Computed values

- hydroxylated α-cristobalite SiO2(101) (4.9 OH/nm², single silanols), etch step (*O)2Si(OH)2 + HF(g) → (*O)SiF(OH)2 + *OH (HF breaking the Si-O back bond; once the site has reacted with 1 H2O), 1.63 nm² cell: rev-vdW-DF2//r²SCAN+rVV10 (remark: r2SCAN+rVV10 missed its lab check on barriers) activation barrier (from the adsorbed state) 1.33 eV, transition-state energy (relative to the separated reactants) 0.69 eV, reverse barrier 1.06 eV
- hydrogen-passivated silicon (001) surface with 2×1 periodicity, reaction Si2H6(g) + H* → SiH3* + SiH4(g) (exchange with a surface group; the two bonds swap partners) at a surface Ge atom next to Ge, 2.36 nm² cell: ωB97M-V//r²SCAN+rVV10 (remark: not checked against measurements) activation barrier (from the adsorbed state) 2.58 eV, transition-state energy (relative to the separated reactants) 2.09 eV, reverse barrier (from the adsorbed products) 2.85 eV, overall barrier (largest rise from any state to a later one, desorption included) 2.58 eV
- adsorbate-free Si(001)-(2×1), reaction GeH4(g) → GeH3* + H* (dissociative adsorption) at neighbouring atoms of two dimers in one row (bare Si and bare Si), 2.36 nm² cell: RPBE//r²SCAN+rVV10 (remark: r2SCAN+rVV10 missed its lab check on barriers) activation barrier (from the adsorbed state) 0.40 eV, transition-state energy (relative to the separated reactants) 0.36 eV
- otherwise Cl-covered Ge(001)-2×1, reaction Si2H6(g) → SiH3* + SiH3* (dissociative adsorption) at the two atoms of one dimer (bare Ge and bare Ge), 2.56 nm² cell: HSE06-D3(BJ)//r²SCAN+rVV10 with a ωB97M-V cluster correction (remark: r2SCAN+rVV10 missed its lab check on barriers; the saddle may be that of another motion) activation barrier (from the adsorbed state) 0.53 eV, transition-state energy (relative to the separated reactants) -0.50 eV, reverse barrier 1.86 eV, overall barrier (largest rise from any state to a later one) 0.53 eV
- (0001) surface of β-Si3N4 covered by 6.0 NH2 and 6.0 NH per nm², reaction N-H* + SiH3(NiPr2) → N-SiH3* + HNiPr2 (first ligand exchange), 1.50 nm² cell: ωB97M-V//r²SCAN+rVV10 (remark: r2SCAN+rVV10 missed its lab check on barriers) activation barrier (from the adsorbed state) 1.54 eV, transition-state energy (relative to the separated reactants) 0.93 eV, reverse barrier (from the adsorbed products) 1.69 eV, overall barrier (largest rise from any state to a later one, desorption included) 1.54 eV